DFT results

Compound; Space group; System; Theory; Remark; Result
HoAl3(BO3)4; R32; O vacancy, site 18f at 0.03 0.22 0.19; DD-RSH-CAM; 4f levels left out; "transition level above valence band (+2/0) 5.79 eV; transition level below conduction band (+2/0) 3.95 eV"
Y4Al2O9; No. 14; N_O, atomic position 4e: 0.11, 0.74, 0.54; r²SCAN with HSE06 band edges; -; "transition level above valence band (0/-1) 2.47 eV; transition level below conduction band (0/-1) 3.66 eV"
YPS4; No. 142; Mg_Y, Wyckoff 8a (0, 0.25, 0.38), at the chemical potential limit that most favors the defect; r²SCAN with HSE06 band edges; -; "formation energy with Fermi level at valence band top (charge +1) 0.94 eV; formation energy with Fermi level at valence band top (charge 0) 1.47 eV; formation energy with Fermi level at valence band top (charge -1) 2.25 eV"
Ca2Al2Sn2O9; No. 60; H_i; r²SCAN with HSE06 band edges; further charges may be stable; "transition level above valence band (+1/-1) 4.62 eV; transition level below conduction band (+1/-1) 0.21 eV"
LaMnCuGe2(101) surface; No. 119; top layer half a layer of La, then Cu; r2SCAN meta-GGA; -; work function 2.86 eV
Sn2P2Se6; No. 14; v_P, optimal growth conditions for forming the defect; r²SCAN+rVV10 with HSE06 band edges; further charges may be stable; "formation energy with Fermi level at valence band top (charge +3) 1.20 eV; formation energy with Fermi level at valence band top (charge +2) 1.08 eV; formation energy with Fermi level at valence band top (charge +1) 0.80 eV; formation energy with Fermi level at valence band top (charge -1) 2.40 eV"
CrPSe3S(001) surface; No. 12; top layer 2 Se, then Se, from the bulk band edges; HSE06 hybrid DFT; -; electron affinity 4.75 eV
Sc4TiN5; I4/mmm; (110) surface, ending in Sc4TiN5 over Sc4TiN5; r2SCAN meta-GGA; -; work function 2.61 eV